Simulation summary

DFT-r2SCAN gives CeNi₃In₆ (space group Pmmn, orthorhombic) a number of electrons in occupied 5s states per In atom of 1.1, an EF-referenced center of mass of the occupied In 5s partial DOS of -5.73 eV, a number of electrons in occupied 5p states per In atom of 2.1 and an EF-referenced center of mass of the occupied In 5p partial DOS of -3.26 eV.